Within DD-PBE0 on HSE06 geometries, In replacing Hf adjacent to a vacancy on the O sublattice in monoclinic hafnium oxide (charge +2, spin 1/2, on the O site with 3 Hf at a mean 2.08 Å, about C1 symmetry, nucleus: O with 3 Hf at 2.04 to 2.20 Å, 2.5 Å from the atom with the most spin) is found to have an isotropic ¹⁷O hyperfine constant A$_{iso}$ of -23.5 MHz, an A$_{dip}$(¹⁷O) (A∥ = A$_{iso}$ + 2A_dip) of -23.4 MHz, a ¹⁷O quadrupole coupling constant of -2.63 MHz and a Voronoi atomic spin population ρ of 0.139 electrons.